First-principles data

Within r²SCAN, H bound to the Ni vacancy in NiAl (nickel monoaluminide) [Pm$\bar{3}$m] (H next to 1 Ni) is found to have a shortest H-Ni distance of 1.55 Å and a distance of H from the nearest ideal Ni site (a vacated one) of 1.30 Å.
Within r²SCAN, H migration by the interstitial mechanism in NiSi [Pnma] (at the highest saddle for diffusion along [010], H next to 2 Ni and 1 Si) is found to have a shortest H-Ni distance of 1.53 Å, a shortest H-Si distance of 1.78 Å, a distance of H from the nearest ideal Ni site of 1.34 Å and a length of H's hop of 2.08 Å.
Within RPBE, H bound to a monovacancy in Ni (nickel) [Fm$\bar{3}$m] (ferromagnetic, H next to 5 Ni) is found to have a shortest H-Ni distance of 1.78 Å and a distance of H from the nearest ideal Ni site (a vacated one) of 1.61 Å.
Within r²SCAN, H trapped at a vacancy of Al in Ni2Al3 [P-3m1] (the lowest of the inequivalent Al sites, H next to 1 Ni) is found to have a shortest H-Ni distance of 1.50 Å and a distance of H from the nearest ideal Al site (a vacated one) of 1.06 Å.